* ordered In0.6Ga0.4As (I-4m2, no. 119): PBEsol lowest optical phonon at the zone centre (negative if imaginary) 43.36 cm⁻¹, mean lattice thermal conductivity at 300 K 13.95 W/(m K), lattice thermal conductivity across the c axis at 300 K 15.65 W/(m K), mean lattice thermal conductivity at 300 K with a single isotope of each element 14.00 W/(m K)
* AgCuAl2S4 (I-4, no. 82): PET-OMAD-S (machine-learned potential) lowest optical phonon at the zone centre (negative if imaginary) 49.17 cm⁻¹, mean lattice thermal conductivity at 300 K 1.930 W/(m K), lattice thermal conductivity across the c axis at 300 K 1.989 W/(m K), lattice thermal conductivity along the c axis at 300 K 1.811 W/(m K), mean lattice thermal conductivity at 300 K with a single isotope of each element 1.937 W/(m K)
* PtTe (R-3m, no. 166), biaxially strained by +0.8% in the (0001) plane: optB88-vdW lowest optical phonon at the zone centre (negative if imaginary) 83.65 cm⁻¹
* delafossite LaCuO2 (R-3m, no. 166), +3% [11-20] uniaxial strain, lateral dimensions fixed: PBEsol lowest optical phonon at the zone centre (negative if imaginary) 109.2 cm⁻¹
* Y3NbO7 (Cmcm, no. 63): SevenNet-l3i5 (machine-learned potential) lowest optical phonon at the zone centre (negative if imaginary) -104.9 cm⁻¹
* InAl2P2N (P3m1, no. 156): r2SCAN lowest optical phonon at the zone centre (negative if imaginary) 78.01 cm⁻¹, mean lattice thermal conductivity at 300 K 30.68 W/(m K), lattice thermal conductivity across the c axis at 300 K 35.46 W/(m K), lattice thermal conductivity along the c axis at 300 K 21.13 W/(m K), mean lattice thermal conductivity at 300 K with a single isotope of each element 30.74 W/(m K)
* HfSn2O6 (P-31m, no. 162), +2.4% [0001] uniaxial strain, lateral dimensions fixed: N12 lowest optical phonon at the zone centre (negative if imaginary) 108.1 cm⁻¹, mean electronic relative permittivity 4.407, long-wavelength refractive index (mean over directions) 2.099, birefringence (extraordinary less ordinary index) -0.047
* CaMgSbI (R-3m, no. 166): PET-OMat-S+D3(BJ) (machine-learned potential) lowest optical phonon at the zone centre (negative if imaginary) 36.60 cm⁻¹
* GeCl3 (R-3), on the lattice of SiCl3: optB88-vdW lowest optical phonon at the zone centre (negative if imaginary) 45.23 cm⁻¹
* TiRuCoGa (F-43m), at 2 GPa: HSE06 lowest optical phonon at the zone centre (negative if imaginary) 235.7 cm⁻¹
* IrRuSi2 (Pmn21, no. 31): PBEsol lowest optical phonon at the zone centre (negative if imaginary) 103.2 cm⁻¹, electron-phonon coupling constant λ 0.324, electrons' mean free path at 300 K 6.575 nm
* La2CuGaSb (P4/mmm): PBEsol lowest optical phonon at the zone centre (negative if imaginary) 20.23 cm⁻¹
* InGeTe2 (R-3m, no. 166), biaxially strained by +1.5% in the (0001) plane: r2SCAN lowest optical phonon at the zone centre (negative if imaginary) 11.52 cm⁻¹
* Cs2AlH5 (P4/mmm, no. 123): SevenNet-0 (machine-learned potential) lowest optical phonon at the zone centre (negative if imaginary) -395.8 cm⁻¹
* AlB2N3 (P63mc), -0.5% biaxial strain in the (0001) plane: PBEsol lowest optical phonon at the zone centre (negative if imaginary) 118.7 cm⁻¹, mean lattice thermal conductivity at 300 K 118.0 W/(m K), lattice thermal conductivity across the c axis at 300 K 141.0 W/(m K), lattice thermal conductivity along the c axis at 300 K 72.09 W/(m K), mean lattice thermal conductivity at 300 K with a single isotope of each element 126.0 W/(m K)
* ordered WS1.25Se0.75 (P3m1, no. 156): GFN1-xTB (tight binding) lowest optical phonon at the zone centre (negative if imaginary) 16.34 cm⁻¹